DFT results

Calculations on Hf2BN (space group Cmcm) with r²SCAN, from the Fermi surface yield a mean plasma energy ħω_p of 4.28 eV.